DFT results

With PW91, we obtain for a neutral O vacancy (site 3 of 3) in CaV2O6 (C2/m) (27-atom cell) a net μ_spin per cell of 2 μ_B and a largest on-site spin moment of 1.715 μ_B.
With r2SCAN, we obtain for Mn at the Cd position (next to 4 S) in ordered CdS₀.₇₅Se₀.₂₅ (No. 25) (1 of 16 replaced) a net μ_spin per cell of 5 μ_B and a largest on-site spin moment of 4.244 μ_B.
With PBEsol, we obtain for a neutral N vacancy (next to 4 In) in ordered In₀.₅Al₀.₅N (No. 156) (32-atom supercell) (remark: doubtful: the moment doesn't fit the electron count, so bands are partly filled on this k-mesh) a net μ_spin per cell of 0.559 μ_B and a largest on-site spin moment of 0.053 μ_B.
Calculations on a neutral La interstitial in LaScSi2O7 (C2) (33-atom cell) with PBE yield a net μ_spin per cell of 1 μ_B and a largest on-site spin moment of 0.356 μ_B.
Calculations on Zn substituting for Sc (site 2 of 2) in CdSc2S4 (I-4) (1 in 10) with PBE yield a net μ_spin per cell of 0.998 μ_B and a largest on-site spin moment of 0.092 μ_B.
Calculations on N at the O position (next to 2 Hf) in ordered Hf₀.₅Zr₀.₅O₂ (No. 115) (doped with 6.25% nitrogen and biaxially strained by -1% in the (001) plane) with PBEsol yield a net μ_spin per cell of 1 μ_B and a largest on-site spin moment of 0.484 μ_B.
Calculations on a neutral Cd vacancy (site 1 of 3) in ordered Cd₀.₇₅Zn₀.₂₅S (No. 156) (32-atom supercell) with PBEsol (remark: doubtful: the moment doesn't fit the electron count, so bands are partly filled on this k-mesh) yield a net μ_spin per cell of 0.807 μ_B and a largest on-site spin moment of 0.106 μ_B.
With PBE, we obtain for S at the Br position in NaCl-type RbBr (doped with 25% sulfur) a net μ_spin per cell of 1 μ_B and a largest on-site spin moment of 0.848 μ_B.
With PBEsol, we obtain for a neutral Mg vacancy in MgTa2O6 (Pmn21) (36-atom cell) a net μ_spin per cell of 2 μ_B and a largest on-site spin moment of 0.233 μ_B.
Calculations on a neutral Cd vacancy in Cd1 N2 Zr1 (No. 166) (28-atom supercell) with PBE (remark: doubtful: the moment doesn't fit the electron count, so bands are partly filled on this k-mesh) yield a net μ_spin per cell of 0.795 μ_B and a largest on-site spin moment of 0.066 μ_B.
With revPBE+U, we obtain for N at the O position (next to 4 Mg and 2 Zn) in ordered Mg₀.₅Zn₀.₅O (No. 123) (1 of 16 replaced) a net μ_spin per cell of 1 μ_B and a largest on-site spin moment of 0.408 μ_B.
With HSE06, we obtain for neutral As on the In site in ordered InSb₀.₇₅As₀.₂₅ (No. 215) (32-atom supercell) a net μ_spin per cell of 0.000 μ_B and a largest on-site spin moment of 0.000 μ_B.
Calculations on C at the N position (site 1 of 3) in Ba1 N8 Si6 (No. 44) (doped with 6.25% carbon) with PBEsol yield a net μ_spin per cell of 1 μ_B and a largest on-site spin moment of 0.330 μ_B.
With PBEsol, we obtain for Fe at the Zn position (site 4 of 4) in Mg1 O3 Zn2 (No. 156) (doped with 8.33% iron) (remark: doubtful: the moment doesn't fit the electron count, so bands are partly filled on this k-mesh) a net μ_spin per cell of 4.184 μ_B and a largest on-site spin moment of 3.584 μ_B.
With PBEsol, we obtain for Ge at the As position in zinc-blende InAs (1 of 16 replaced) (remark: doubtful) a net μ_spin per cell of 0.410 μ_B and a largest on-site spin moment of 0.061 μ_B.
With r2SCAN, we obtain for As at the S position (site 2 of 2) in Cd3 S2 Se1 (No. 156) (1 of 8 replaced) (remark: doubtful: the moment doesn't fit the electron count, so bands are partly filled on this k-mesh) a net μ_spin per cell of 0.782 μ_B and a largest on-site spin moment of 0.231 μ_B.